Computed values

molybdenum monocarbide (P-6m2, no. 187), Au diffusion by exchange with a vacancy, Mo-site substitutional–vacancy pair, vacancy also on the Mo site by optB86b-vdW on r2SCAN geometries (remark: not checked against measurements; activation energies built on it missed their lab check) => in-plane migration barrier, (001) plane 3.62 eV, upper limit on the migration energy for diffusion in all three dimensions 4.03 eV, maximum saddle-point energy of the dopant-moving jumps, with the lowest dopant–vacancy pair as zero 2.99 eV
α-aluminum(III) oxide, Hf<sub>Al</sub>-Zr<sub>Al</sub>, charge -1, spin 1/2, about C1 symmetry, nucleus: Zr with 6 O at 2.08 to 2.23 Å, part of the defect and with the most spin by PBEsol on HSE06 geometries => Voronoi spin population of the atom 0.364 electrons
added lanthanum atom in amorphous SiO<sub>2</sub> of normal density made by bond switching, q = +1 e, Fermi level in mid-gap, arithmetic mean over the global-minimum sites of the cells by DD-PBE0 on r2SCAN geometries (remark: not checked against measurements; the glass is a bond-switching model) => insertion energy relative to an isolated La atom -5.64 eV
GaH(C<sub>2</sub>H<sub>5</sub>)<sub>2</sub> + BH<sub>3</sub> → GaH<sub>2</sub>(C<sub>2</sub>H<sub>5</sub>) + BH<sub>2</sub>CH<sub>2</sub>CH<sub>3</sub> (gas-phase ligand exchange) by ωB97X-D3(BJ) => distance between the Ga and C atoms of the reacting bond in the first reactant 1.97 Å, Mayer bond order of the reacting Ga-C bond in the first reactant 1.01, Hirshfeld atomic charge on gallium in reactant 1 0.46 e, r(B-H) for the reacting bond of reactant 2 1.20 Å, Mayer bond order of the reacting B-H bond in the second reactant 0.98, q(B) (Hirshfeld, second reactant) 0.18 e
a-In-Ga-O (cation ratio In:Ga = 1:2), Ga atom (with a share of the trapped electrons; neighbours O at 1.92, 1.94, 2.04 and 2.21 Å; nearest metal Ga at 2.64 Å; 1.66 Å from the defect) at an O vacancy (charge 0; the missing O was bonded to 1 In and 3 Ga; nearest metals Ga at 1.6 Å, Ga at 1.7 Å, Ga at 2.3 Å, In at 2.7 Å and Ga at 3.2 Å) by r²SCAN (remark: a learned potential made the glass) => defect-induced increase in the s-electron population of the atom's sphere 0.07
polar Pca2_1 HfO<sub>2</sub>(001) slab between the Ti faces of two TiN(111) electrodes shorted together, 8 cation planes thick, rock-salt TiN strained to fit the film, abrupt single-domain model, polarization counted from cubic fluorite, with 1/2 F added for each outermost cation at its top interface, polarized toward the top interface by r2SCAN+rVV10 (remark: not checked against measurements) => E<sub>z</sub> in the film (+z along the out-of-plane polarization) -1.7 MV/cm
an O vacancy in amorphous In-Ga-Sn oxide (In:Ga:Sn = 1:1:1), 11 sampled sites that can trap electrons, Fermi level at the conduction band minimum by HSE06 (relaxed in HSE06) (remark: a learned potential made the glass; not checked against measurements) => percentage of sites with q = +2 as the lowest-energy charge state 73 %, percentage of sites with q = 0 as the lowest-energy charge state 27 %
Ni(dmap)2 adsorbed on Ni/Si-terminated NiSi(111), dmap: 1-dimethylamino-2-propoxide by RPBE//rev-vdW-DF2 (remark: the same calculation in rev-vdW-DF2 missed its lab check; some starts fell apart, so it may be short-lived) => ΔE<sub>ads</sub> (negative for stable adsorption) -2.73 eV, formation energy w.r.t. Ni(s) + CH<sub>4</sub>(g) + H<sub>2</sub>O(g) + NH<sub>3</sub>(g) + H<sub>2</sub>(g) 9.85 eV
cubic gallium monoarsenide, Cu<sub>Ga</sub>-N<sub>As</sub>, charge -2, C3v symmetry, local vibrational mode: the highest of 2, 2-fold degenerate by HSE06 at r2SCAN's lattice => harmonic wavenumber for a supercell of 64 lattice sites with single-k-point sampling 544 cm-1
4H-carborundum, v<sub>Si</sub>-H<sub>i</sub>, Si_h site, net magnetic moment 2 μB at q = -1 and 1 μB at q = -2, not the lowest-energy form but a metastable one at q = -2 by HSE (remark: the spin is unsure) => ε(-/2-) − E<sub>v</sub> 2.29 eV, E<sub>c</sub> − ε(-/2-) 0.85 eV
gaseous SnBr3, name: tin tribromide by binary-encounter-Bethe (BEB) theory on Hartree-Fock orbitals with an ωB97M-V threshold (remark: this method missed its lab check) => maximum total ionisation cross section by electron impact 15.2 Å²
C on O's site with added H near the interface of amorphous Al2O3 on β-Ga2O3(-201), 3.4 Å inside β-phase Ga<sub>2</sub>O<sub>3</sub> from interface #1 by r²SCAN (remark: one site in one model; includes a wider rearrangement of the stack; the same calculation in HSE06 missed its lab check) => (+3/+1) charge transition level above the VBM of β-Ga<sub>2</sub>O<sub>3</sub> 1.56 eV
Ru(0001)-(2×2)-O (hcp hollow, 1/4 ML), band of the rock of CH3 bonded to Si (the highest in wavenumber of 3 such; 3 modes per cell) at the reacting site after the step SiMe3(NMe2) → SiMe3* + NMe2*, A<sub>cell</sub> = 1.0 nm² by GGA-PBEsol (remark: such values missed their lab check in r2SCAN+rVV10; the product may have lower forms) => ω<sub>harm</sub> (intensity-weighted mean) 822 cm-1
free-standing (101)-oriented anatase TiO<sub>2</sub> film (I41/amd, 6 cation layers thick), 2×1 cell, bare, 2 La_Ti + 1 V_O per 39 Å² cell, dopants in the second cation layer by one-shot HSE06 on r2SCAN+rVV10 orbitals and geometries (remark: not checked against measurements; the k-mesh can miss a band edge) => ionization potential (IP) at the face nearest the dopants 8.07 eV, ionization energy at the surface far from the dopants 8.40 eV
a-In-Ga-O (cation ratio In:Ga = 2:1), O atom (neighbours Ga at 1.85 Å (which has 4 O), In at 2.14 Å (5 O), In at 2.32 Å (6 O), In at 2.33 Å (6 O)), pristine, quenched model 6 by r2SCAN ΔSCF (remark: not checked against measurements; a learned potential made the glass) => oxygen 1s core-level binding energy minus its mean value in the film without defects 0.17 eV
gas-phase channel e⁻ + MoCl<sub>5</sub>·C5H5N → MoCl<sub>4</sub>·C5H5N⁺ + Cl + 2 e⁻, py: pyridine by PBE0-D3(BJ)//ωB97X-D3(BJ) (remark: not checked against measurements) => thermodynamic threshold energy at 0 K 9.82 eV